## hydroxylated α-cristobalite SiO$_{2}$(101) (single silanols, 4.9 OH/nm²), band of the symmetric C-H stretch of CH3 bonded to N (6 modes per cell) at the reacting site after the step Ge-O-H* + Hf(NMe2)4 → Ge-O-Hf(NMe2)3* + HNMe2 (earlier: GeCl4 binds at O-H and loses Cl as HCl, then H2O replaces the grafted group's Cl with OH, releasing HCl (three times)), computational cell 1.6 nm² in area
GGA-PBEsol results
remark: not checked against measurements; the product may have lower forms
I$_{IR}$ per cell (E ⊥ surface): 76 km/mol